First-principles data

According to MS0, MgSnO3 (Cmcm) has a strong-absorption onset (α = 10 μm⁻¹) of 4.311 eV, a reflectance R at λ = 589 nm of 11.24 %, a refractive index at a wavelength of 589 nm of 2.009, an optical constant k at λ = 589 nm of 0.000, a refractive index at a wavelength of 193 nm of 2.154 and an optical constant k at λ = 193 nm of 0.499.